First-principles data

With DFT-LDA, we obtain for Ta2ReS2Se4 (space group P3m1, No. 156) an average DOS within approximately ±0.2 eV of the Fermi level of 0.719 states/eV per atom.
With DFT-LDA, we obtain for MoPt2 (space group Immm, No. 71) (at 12 GPa) a computed bandgap of 0.00 eV.
With AM05, we obtain for Ta2As2P (space group Cm) an average DOS within approximately ±0.2 eV of the Fermi level of 0.573 states/eV per atom.
With mBEEF, we obtain for ordered AgGe0.5Si0.5Te2 (space group Fmm2, No. 42) (remark: doubtful: it includes the strain energy of another functional's geometry) a formation energy from the elements of -0.07 eV atom⁻¹.